oxygen vacancy in amorphous Sn–Zn–O (Sn:Zn = 1:1) (site-averaged) was studied in HSE06 hybrid DFT (remark: a learned potential made the glass; not checked against measurements), where its lowest vacancy hopping barrier for a single hop in the +2 charge state equals 0.54 eV. An As dopant on a N site paired with a Mn dopant on a Ga site in wurtzite gallium(III) nitride (charge -1, spin 5/2, about C3v symmetry, nucleus: Ga with 4 N at 1.95 to 1.96 Å, 4.64 Å from the atom with the most spin) was studied in r2SCAN on HSE06 geometries, where its ⁶⁹Ga quadrupolar coupling constant CQ equals 1.74 MHz and its spin density integrated over the atom's Voronoi cell equals 0.013 electrons. Within r2SCAN meta-GGA, a Zn atom (bonded to 4 O; 3.38 Å from the defect) at an O vacancy (charge +2; the missing O was bonded to 1 Ga and 3 Zn; nearest metals Zn at 2.3 Å, Zn at 2.4 Å, Zn at 2.6 Å, Ga at 3.0 Å and Zn at 3.4 Å) in amorphous In-Ga-Zn oxide (In:Ga:Zn = 2:1:3) (remark: not checked against measurements; a learned potential made the glass; without the cell's charged background, about 0.2 eV higher per unit of positive charge; with the core hole its sign may differ) is found to have a Zn 1s XPS binding energy shift (initial-state approximation) referenced to the mean of all Zn sites in the defect-free film of -0.28 eV and a change in the atom's initial-state Zn 1s binding energy on introducing the defect of -0.05 eV. Within r2SCAN ΔSCF on r2SCAN+rVV10 geometries, a surface O atom (bonded to H and 3 La; 0.4 Å above the adsorbate-free surface's top heavy atom) beside reacted acetylacetone (enol) (split into C5H7O2 (on La) and H (on O)) on bare hexagonal La2O3(0001) (coverage 0.83 per nm²) (remark: its lab check passed, but had no case like this; the substrate's O line converged slowly; other products may be lower) is found to have an initial-state term of ΔEB(O 1s) relative to the substrate line of 1.33 eV. a slab model of the monoclinic ZrO2 (-111) surface (P21/c, free-standing, 6 cation layers) (bare slab, 1 Ca_Zr + 1 V_O per 44 Å² cell, Ca in the 2nd cation layer) was studied in PBEsol on r2SCAN+rVV10 geometries (remark: the same calculation in r2SCAN+rVV10 missed its lab check; includes a move of the O vacancy to the surface), where its segregation energy of Ca from the film's middle, negative if favorable equals -0.931 eV per Ca. The ligand transfer F* + AlCl3 → Cl* + AlFCl2, which hands Cl to a top Si atom (originally bonded to 3 O and 1 F) on non-crystalline SiO2 with 4.1 F atoms per square nanometre (A = 1.45 nm² per surface cell) was studied in transition-state theory on r2SCAN+rVV10 (remark: this method missed its lab check on barriers; a higher saddle may lie on the way; one patch of a glass that a learned potential made; the products lie above the transition state; the surface is metastable, as it has a lower form), where its log10 of the rate per vacant site in s⁻¹ for barrier crossing from the gas phase, 1 Torr and 150 °C equals -2.0, its log10 of the rate per vacant site in s⁻¹ for barrier crossing from the gas phase, 1 Torr and 250 °C equals -1.4, its log10 of the rate per vacant site in s⁻¹ for barrier crossing from the gas phase, 1 Torr and 350 °C equals -1.1, its common logarithm of the elementary-step rate constant in s⁻¹ at 150 °C, referenced to the adsorbed state equals -0.3, its common logarithm of the elementary-step rate constant in s⁻¹ at 250 °C, referenced to the adsorbed state equals 2.1 and its common logarithm of the elementary-step rate constant in s⁻¹ at 350 °C, referenced to the adsorbed state equals 3.7. An N atom (bonded to 2 C and Zr, and to Hf of the surface; one of 2 alike) of intact adsorbed Zr(NMe2)4 on HfO2(-111) (monoclinic, fluorinated, F coverage 18.3 nm⁻²) (adsorbed at an areal density of 0.76/nm²) was studied in HSE06 ΔSCF on r2SCAN+rVV10 geometries (remark: not checked against measurements; the surface is metastable, as it has a lower form; a bond of the surface opens), where its N 1s CLS (reference: N coordinated to 2 C and 1 Zr in a free Zr(NMe2)4 molecule) equals 2.17 eV. Within binary-encounter-Bethe (BEB) theory on G0W0 levels//ωB97X-D3(BJ), gaseous Hf(MeCp)2Me(OMe) (name: methoxo(methyl)bis(methylcyclopentadienyl)hafnium) (remark: not checked against measurements) is found to have a total electron-impact ionization cross section at 70 eV of 43.8 Å², a total electron-impact ionization cross section at 100 eV of 42.4 Å², a total electron-impact ionization cross section at 200 eV of 33.3 Å², a total electron-impact ionization cross section at 500 eV of 19.4 Å² and a total electron-impact ionization cross section at 1000 eV of 11.7 Å². Within PBEsol on HSE06 geometries, a Ga dopant on a Zn site paired with a N dopant on an O site in zincite (zinc(II) oxide) (charge +1, spin 1/2, about Cs symmetry, nucleus: O with 4 Zn at 1.93 to 2.00 Å, 3.31 Å from the atom with the most spin, mean of 2 alike) is found to have an a_iso(¹⁷O) of -0.04 MHz, an axial component of the ¹⁷O hyperfine tensor, (A∥ − A_iso)/2 of -4.34 MHz, an eQV_zz/h at the ¹⁷O nucleus of -0.34 MHz and a spin density integrated over the atom's Voronoi cell of 0.024 electrons. An O atom (neighbours Ga at 1.89 Å (which has 4 O), Ga at 1.92 Å (4 O), Ga at 1.97 Å (5 O); 2.43 Å from the defect) at an O vacancy holding one H (charge +1; as H on metal; the missing O was bonded to 3 Ga; nearest metals Ga at 1.7 Å, Ga at 2.0 Å, Ga at 2.3 Å, Ga at 3.3 Å and In at 3.5 Å) in non-crystalline In-Ga oxide of metal composition In:Ga = 1:1 was studied in r2SCAN meta-GGA (remark: such values missed their lab check; a learned potential made the glass), where its ¹⁷O quadrupolar coupling constant C_Q equals 4.66 MHz and its EFG asymmetry parameter η equals 0.48. Within r2SCAN meta-GGA, P at the Σ13 symmetric tilt grain boundary of fcc Cu with boundary plane (320) and tilt axis [001] (most stable site, solute coverage of 1 atom per 0.69 nm²) is found to have a closest P-Cu separation at the solute atom of 2.23 Å, a Bader charge of the phosphorus solute of -0.58 e and a P solute Voronoi volume of 10.4 Å3. Within HSE06 hybrid DFT, the Ar interstitial in magnesium aluminum oxide spinel (Fd-3m) (remark: a lower state may be missing; the carriers may be the host's own; a charge may not be stable; a further charge may be stable; this method missed its lab check) is found to have a max. stable charge state q of 2 e. an extra Fe atom in organosilicate glass (SiCOH) with CH2 as a quarter of its bridges (charge q = 0, average of all cells) was studied in PBEsol on r2SCAN geometries (remark: not checked against measurements; the glass is a bond-switching model; a lower path may be missing), where its energy barrier to migrate 10 Å from the most stable site equals 2.01 eV. anion-site Se-doped P21/c monoclinic Hf0.5Zr0.5O2 at 1.56% of anion sites (fully relaxed Hf16Zr16O63Se supercell, one special quasi-random structure) was studied in r2SCAN+rVV10 (remark: not checked against measurements), where its calculated bandgap energy (counting any defect levels) equals 3.23 eV. the first transition state in the aqueous oxidation of the Si-Si bond of Si(OH)3-SiF3 (a cluster model of silicon) by peracetic acid (3 further explicit waters, etchant at 1 mol/L, multistep oxidation; at this point: Si-O forms and H transfer) was studied in B3LYP-D4/C-PCM, where its Si-Si bond distance (bond to the leaving group) equals 2.346 Å and its modulus of the imaginary frequency ωi equals 446 cm⁻¹. Within r2SCAN+rVV10, a bilayer of GaSe-type GaInS2 (S-In-Ga-S from the bottom) on GaSe in AbbA BccB stacking (stacking sequence read from the bottom up, capital letters denote anions, lattice-matched by strain) (remark: not checked against measurements) is found to have a valence-band maximum (VBM) energy referenced to the upper vacuum level, at a fraction 0.17 of the path from Γ to K of -5.634 eV, a contribution of layer 1 from the bottom to the valence band maximum of 83 %, a contribution of layer 2 from the bottom to the valence band maximum of 17 %, a zone-center conduction-band minimum (CBM) measured from the upper-surface vacuum level of -4.077 eV, a contribution of layer 1 from the bottom to the conduction band minimum of 6 % and a contribution of layer 2 from the bottom to the conduction band minimum of 94 %. Within harmonic transition-state theory on rev-vdW-DF2, the reaction O3* → O2* + O* on Ru(10-15) precovered with 0.6 p-cymene per nm² (1.69 nm² cell, cymene: p-cymene) (remark: this method missed its lab check on clean surfaces' barriers; an adsorbed state may be short-lived; it may split as it lands; the search may have missed a lower arrangement of the layer; no saddle, as the path falls straight to the products; may be too fast, as any rise to the separated fragments isn't counted; a reactant or product has no intact minimum) is found to have a log10(k_rev/s⁻¹) at 300 °C, per site at unit coverages of -18.9. Within r2SCAN-D4//ωB97X-D3(BJ), the vapor-phase oxidative addition (OA) step Ni(CO)3 + PH3 → NiH(PH2)(CO)3 (remark: the same calculation in ωB97M-V missed its lab check on activation energies; a far lower saddle may exist) is found to have an enthalpy of the singlet transition state for step 2 of 2 relative to the separated reactants at 298 K of 91.4 kJ mol⁻¹. gaseous Al(CF3)3 (name: tris(trifluoromethyl)aluminium) was studied in binary-encounter-Bethe (BEB) theory on G0W0 levels//ωB97X-D3(BJ) (remark: not checked against measurements), where its Maxwellian EII rate coefficient at kT_e = 2 eV equals 5.3e-17 m³/s, its Maxwellian EII rate coefficient at kT_e = 3 eV equals 7.8e-16 m³/s, its Maxwellian EII rate coefficient at kT_e = 5 eV equals 8.5e-15 m³/s and its Maxwellian EII rate coefficient at kT_e = 10 eV equals 6.8e-14 m³/s. An O atom (bonded to 2 In and 2 Zn; 3.66 Å from the defect) at an O vacancy (charge +2; the missing O was bonded to 1 In and 3 Zn; nearest metals Zn at 2.2 Å, In at 2.3 Å, Zn at 2.3 Å, Zn at 2.5 Å and Zn at 3.3 Å) in non-crystalline In-Zn oxide of metal composition In:Zn = 1:5 was studied in r2SCAN meta-GGA (remark: such values missed their lab check; a learned potential made the glass), where its ¹⁷O quadrupolar coupling constant C_Q equals 2.89 MHz and its EFG asymmetry parameter η equals 0.36. Within r2SCAN+rVV10, an IrO2(110)/PbTiO3(001)/IrO2(110) capacitor (P4mm film, O-terminated electrodes) under short-circuit conditions (11 cation planes thick, ending in PbO, rutile IrO2 strained to fit the film, single domain) (remark: not checked against measurements; an electrode reconstructed; an interface reacted) is found to have an out-of-plane electric field Ez inside the film (negative if antiparallel to P) of -1.8 MV/cm. Within r2SCAN on HSE06 geometries, a Hf dopant on an Al site paired with an Al-site vacancy in alpha-aluminum oxide (spin-3/2 center with charge +1 and roughly C1 symmetry) (remark: the ground state is unsure) is found to have a sum of Al atomic spin populations of -0.04 electrons, a sum of Hf atomic spin populations of 0.00 electrons and a sum of O atomic spin populations of 3.04 electrons. A Zn atom (bonded to 4 O; 3.90 Å from the defect) at an O vacancy holding one H (charge +1; as H on metal; the missing O was bonded to 4 In; nearest metals In at 2.0 Å, In at 2.0 Å, In at 2.3 Å, In at 3.6 Å and In at 3.6 Å) in amorphous InGaZnO_x (In/Ga/Zn molar ratio 5/1/3) was studied in HSE06 on r2SCAN geometries (remark: such values missed their lab check; a learned potential made the glass), where its ⁶⁷Zn quadrupole coupling C_Q (eQV_zz/h) equals 14.7 MHz. splitting of chemisorbed SiH2I2 into adsorbed SiHI2 and a hydrogen adatom on Si-terminated Mo5Si3(110) was studied in rev-vdW-DF2 (remark: not checked against measurements), where its energy of reaction with all species adsorbed separately equals -0.40 eV. Within r2SCAN+rVV10//rev-vdW-DF2, the reaction Ir(hfac)(CO)2* → Ir(CO)2* + hfac* on Ir(111) precovered with 6.2 CH3 per nm² (1.61 nm² cell, hfac: hexafluoroacetylacetonate) (remark: the same calculation in rev-vdW-DF2 missed its lab check on clean surfaces' barriers; the barrier may be too high, as the path starts above the reactants' lowest state; the clean surface's value is doubtful) is found to have a transition-state energy relative to that on the clean surface, both referenced to the gas phase of 2.27 eV. The reaction NH3(g) + CH3* → NH2* + CH4(g) (exchange with a surface group; the molecule's H atom bonds to the surface group's C atom, and the rest of the molecule stays on the surface) at a surface Ga atom on otherwise uncovered (10-10) surface of In0.25Ga0.75N (H on an adjacent N, 1.39 nm² surface cell) was studied in ωB97M-V//r2SCAN+rVV10 (remark: not checked against measurements; a higher saddle may lie on the way; one random arrangement of the alloy; the barrier may be largely the molecule's release from another site; the saddle covers only a later part of the step; the saddle covers only part of the step), where its backward barrier from the adsorbed products equals 0.81 eV. Within HSE06 on r2SCAN geometries, a Ga atom (bonded to 5 O; 3.64 Å from the defect) at an O vacancy holding one H (charge +1; as H on metal; the missing O was bonded to 1 In and 2 Ga; nearest metals Ga at 1.9 Å, In at 2.1 Å, Ga at 2.4 Å, Zn at 2.8 Å and In at 3.6 Å) in amorphous InGaZnO_x (In/Ga/Zn molar ratio 1/2/1) (remark: such values missed their lab check; a learned potential made the glass) is found to have a ⁷¹Ga quadrupole coupling constant (C_Q) of -11.3 MHz. Within LC-ωPBE-D3(BJ)/SMD//B3LYP-D4, the aqueous cleavage of the Si-N bond of Si(OPO(OH)2)(OH)2-NHSiH3 (a cluster model of nitride in phosphoric acid) by two HF (associative mechanism, not the lowest pathway located, 3 additional explicit waters, preformed etchant complex at 1 mol/L) (remark: this method missed its lab check; ωB97M-V's Si-N barriers are far below those from measured etch rates) is found to have a Gibbs free energy barrier at 25 °C (largest rise from the reactants or any preceding minimum) of 28.2 kJ mol⁻¹. A Si atom (in SiH; bonded to H, and to 3 Rh of the surface) of the adsorbed product of the step SiH2Cl* → SiH2* + Cl* (earlier: SiH2Cl2 dissociates at its bond to Cl) on pristine Rh(111) (adsorbed at an areal density of 1.01/nm²) was studied in r2SCAN ΔSCF on r2SCAN+rVV10 geometries (remark: not checked against measurements; the product may have lower forms), where its work-function-corrected Si 2p3/2 BE shift (adsorbate-free surface Φ added) relative to Si coordinated by 2 H and 2 Cl in gas-phase SiH2Cl2 equals -4.68 eV, its initial-state ΔBE of Si 2p3/2 (reference: Si bonded to 2 H and 2 Cl in SiH2Cl2 vapor, work function of the adsorbate-free surface added) equals -0.92 eV and its final-state (screening) part of the Si 2p3/2 shift (relative to Si bonded to 2 H and 2 Cl in gaseous SiH2Cl2, after adding the adsorbate-free surface's work function) equals -3.76 eV. Within PBEsol on r2SCAN geometries, vacancy-mediated Ir diffusion in Ti2AlN (P6_3/mmc) (on the Al sublattice, in a pair with one Al vacancy) (remark: not checked against measurements) is found to have a binding energy of the solute–vacancy pair (positive values mean binding) of 0.02 eV. the reaction Ni(cyclo[CCHCHCHCH])(NO)* → Ni(NO)* + cyclo[CCHCHCHCH]* on Ni/Si-terminated NiSi(010) (axes b < a < c) was studied in rev-vdW-DF2 (remark: this method puts whole depositions too far uphill; an adsorbate's ring lies on the surface, and has nearly left its metal), where its energy of reaction with all species adsorbed separately equals -0.06 eV. a short-circuited Ru(0001)/Hf0.5Zr0.5O2(111)/Ru(0001) capacitor with a polar Pca2_1 film (6-cation-plane ordered-alloy film, hcp Ru electrodes strained to the film's in-plane lattice, abrupt monodomain model, P referenced to cubic fluorite, top electrode's interfacial plane replaced by Pt, polarization directed away from the top interface) was studied in r2SCAN+rVV10 (remark: not checked against measurements), where its out-of-plane polarisation at the film centre normalised to the bulk value equals 91 %.